| Crystal | Space group | Case | Theory | Result |
|---|---|---|---|---|
| Na2ScCoF7 | C2/m | - | r2SCAN | highest spin magnetic moment among all atomic sites 2.750 μ_B |
| NiSi2 | Fm-3m | P = 4 GPa | GFN1-xTB (tight binding) | lowest zone-centre optic mode frequency (negative when imaginary) 195.5 cm⁻¹ |
| LaNa2NdO4 | I-4m2 | - | PBEsol | highest spin magnetic moment among all atomic sites 2.830 μ_B |
| LaNaO6Zr2 | Fm-3m | - | PBEsol | average volume per atom 13.8 A^3/atom |